First-principles data

With DFT (LDA), we obtain for a Si dopant on a Sb site (site 1 of 3) in Al2In2PSb3 [P1, No. 1] (1-in-12 replacement) a substitution energy E_sub of 1.16 eV. With DFT-r2SCAN, we obtain for neutral antisite Mn on the Fe sublattice in Fe3Ge2Mn3 [P-6m2, No. 187] (calculated in a cell of 24 atoms) a mean radial displacement of the defect's first coordination shell (positive outward) of 0.019 Å and a largest displacement magnitude among host-lattice atoms of 0.070 Å. Calculations on an atomically thin sheet of PtS6SnZr [Cm, No. 8] (2-layer slab) with MS-B86bl yield a calculated E_g^dir of 1.711 eV. With DFT-HSE06, we obtain for neutral antisite Cu on the Au sublattice (10-fold site) in Au10CaCu2 [P-1, No. 2] (calculated in a cell of 26 atoms) an electronic DOS in a window of about ±0.4 eV centered on the Fermi energy of 0.227 states/eV per atom.